Computed values

At the r2SCAN level, MnFe2 [P-3m1] (-1.5% biaxial strain in the (0001) plane) shows an average DOS within approximately ±0.2 eV of the Fermi level of 1.563 states/eV per atom, a Fermi-surface average of vF of 3.028 10⁵ m/s, an E(ε) − E(0) of 10.90 meV atom⁻¹ and an average of the two in-plane principal stresses (tension taken as positive) of -11.55 GPa. At the rVV10 level, Ge2Y2Te5 [P-3m1] shows a calculated minimum direct energy gap of 0.907 eV. According to PBEsol, CdZn5S3Se3 [Cm] (-1.5% biaxial strain in the (001) plane) has a CBM effective mass of 0.13 m_e. According to PBE, GePbCSn [P-4m2] has a D_calc of 7.049 g/cc, an average nearest-neighbour interatomic distance of 2.446 Å, a lattice constant a of 4.030 Å, a cell length c of 11.91 Å and a mean distance d_avg of the 2 nearest atoms from the Pb site of 2.397 Å. At the r2SCAN level, TaWSi4 [Cmmm] (-0.75% uniaxial strain along [001]) shows an average DOS within approximately ±0.2 eV of the Fermi level of 0.222 states/eV per atom, an E(ε) − E(0) of 1.148 meV atom⁻¹ and a uniaxial stress (tension positive) of -3.430 GPa. At the GW (G₀W₀@PBE) level, GaAlAs2 [P3m1] shows a calculated minimum direct energy gap of 1.533 eV. According to WC, a sheet of Sn2NBr (+1.6% uniaxial strain in its plane, at right angles to a shortest lattice vector) has an electron affinity of 4.92 eV. At the PBEsol level, Zn3S2Se [I-4m2] (-1% biaxial strain in the (001) plane) shows a hole effective mass mh* harmonically averaged over directions of 0.312 m_e, an E(ε) − E(0) of 1.376 meV atom⁻¹ and an average of the two in-plane principal stresses (tension taken as positive) of -0.895 GPa.